{"formula": "SrC2N2Se2", "sg": "C2/c", "xc": "PET-OMat-S (machine-learned potential)", "K_0 [GPa]": 24}
{"formula": "Ca6SnSe2S6", "sg": "Fm-3m", "xc": "HISS+SOC", "K_0 [GPa]": 52}